With LDA, we obtain for Cu3BiS4 (P-43m) a near-Fermi-level density of states (DOS, window half-width ≈ 0.4 eV) of 0.570 states/eV per atom.

Calculations on a neutral interstitial boron atom (B(i)) in PdAu3Cu2In3 (P-62m) (27-atom cell, from the pure elements) with SOGGA (remark: doubtful: it includes the strain energy of another functional's geometry) yield an E_f of 1.30 eV.

With vdW-DF3-opt1, we obtain for the (100) BaRh2GeP surface (I4mm) (8.0 Å film) a vacuum work function of 4.03 eV.

With PBEsol, we obtain for CaYO4 (Cm) a ΔHf of -2.45 eV per atom.

With r2SCAN+D4, we obtain for the (010) Na2HOBr surface (P21/m) (5.6 Å film) a calculated bandgap energy of 3.62 eV.

With LDA, we obtain for an atomically thin sheet of GeO (Imm2) (1 layer) an ionization energy of 6.05 eV.

With r2SCAN+rVV10, we obtain for neutral interstitial antimony (Sb(i)) in In2PSb (Pm) (24-atom cell, from the pure elements) an E_f of 2.70 eV.

With rMS-RPBEl, we obtain for In3Se2S2 (Imma) (remark: doubtful: the cell and its end members may not have kept one structure) a mixing energy relative to In3S4 and In3Se4 in the Fd-3m structure of 5.597 meV per atom.

Calculations on a neutral cadmium antisite on the chromium site (Cd(Cr)) in CdCrF6 (R-3) (32-atom cell) with r2SCAN yield a mean radial displacement of the defect's first coordination shell (positive outward) of 0.329 Å and a maximum displacement of a host atom from its unrelaxed position of 0.348 Å.

With r2SCAN+rVV10, we obtain for a sheet of Hf2TaS3Te3 (Cm) (2 layers) a near-Fermi-level density of states (DOS, window half-width ≈ 0.2 eV) of 0.402 states/eV per atom.

Calculations on Mo3B2 (P4/mbm) with r2SCAN+rVV10 yield a near-Fermi-level density of states (DOS, window half-width ≈ 0.4 eV) of 0.483 states/eV per atom.

Calculations on Ti5As2S (Pbam) with r2SCAN yield a V/N of 15.6 Å3/atom.

With HSE03, we obtain for the (010) Cs2PbSn2Te4 surface (C2/m) (4.4 Å film) an ionization energy of 4.75 eV.

With optPBE-vdW, we obtain for niobium-site hafnium (Hf(Nb)) in NbRu2Ni (P4/mmm) (1 in 8) a near-Fermi-level density of states (DOS, window half-width ≈ 0.4 eV) of 0.874 states/eV per atom.

Calculations on Mg3HfZr2N6 (C2/m) with HSE06 yield a calculated bandgap energy of 2.10 eV.

With PBEsol, we obtain for a (110)-oriented slab of CrAl (about 11 Å thick, with Zn for the outermost Al) (remark: doubtful) a calculated bandgap energy of 0.00 eV.

With LDA, we obtain for zinc-site cadmium (Cd(Zn)) in ZnSnAsSb (I212121) (1 in 10) a calculated E_LUMO − E_HOMO of 0.000 eV.

With PBEsol, we obtain for the (110) LaYRuCu surface (F-43m) (12.2 Å film) a vacuum work function of 3.06 eV.

With r2SCAN+SOC, we obtain for scandium-site hafnium (Hf(Sc)) in ScCu6Si2 (P4/mmm) (1 in 4) a near-Fermi-level density of states (DOS, window half-width ≈ 0.4 eV) of 0.323 states/eV per atom.

Calculations on selenium-site antimony (Sb(Se)) (site 1 of 2) in a sheet of Ge4SSe2Te (1 in 8) with PBEsol (remark: doubtful) yield a vacuum work function of 4.31 eV.

With r2SCAN+D3(BJ), we obtain for an atomically thin sheet of HfVSnS6 (Cm) (1 layer) a highest spin moment of any atom of 1.106 Bohr magnetons.

With PBEsol+SOC, we obtain for yttrium-site lanthanum (La(Y)) in YPd5Te (P4/mmm) (1 in 4) a near-Fermi-level density of states (DOS, window half-width ≈ 0.4 eV) of 0.367 states/eV per atom.

Calculations on the (11-20) surface of Ti3CrN4 (R-3m) (5.9 Å film) with PBEsol (remark: doubtful) yield a γ_surf of 2.77 J/m^2.

With PBEsol, we obtain for CoRuCu16 (C2/m) a calculated bandgap energy of 0.00 eV.

With HSE06, we obtain for gallium-site lead (Pb(Ga)) (next to 3 As and 1 P) in Ga7P4As3 (Imm2) (1 in 14) (remark: doubtful: it includes the strain energy of another functional's geometry) a substitutional energy of 2.38 eV.

With optPBE-vdW, we obtain for Pt7Ni5 (P2/m) a near-Fermi-level density of states (DOS, window half-width ≈ 0.4 eV) of 1.534 states/eV per atom, a spin polarization ratio near the Fermi energy of -32.91 % and a highest spin moment of any atom of 0.676 Bohr magnetons.

With PET-OMat-S (machine-learned potential), we obtain for Cr4Cu2CN (Pmm2) a bulk elastic modulus of 131 GPa.

With PBEsol, we obtain for CaPtAl3 (Fmm2) a Debye temperature from elastic constants of 310.5 K.

With PBEsol, we obtain for the (10-10) BaCu2Al surface (R-3m) (12.3 Å film) a vacuum work function of 3.26 eV.

With HSE06, we obtain for neutral interstitial titanium (Ti(i)) in TiWP2 (P-3m1) (36-atom cell, from the pure elements) (remark: doubtful: it includes the strain energy of another functional's geometry) an E_f of 2.92 eV.

Calculations on Rh2AsSb (P21/c) with HSE06 (remark: doubtful: it includes the strain energy of another functional's geometry) yield a ΔHf of -0.69 eV per atom.

Calculations on oxygen-site sulfur (S(O)) (3-fold site) in antarcticite (CaH12O6Cl2) (1 in 12) with HSE06 yield a calculated widest band gap in the vicinity of the Fermi level of 5.754 eV and a calculated E_LUMO − E_HOMO of 5.754 eV.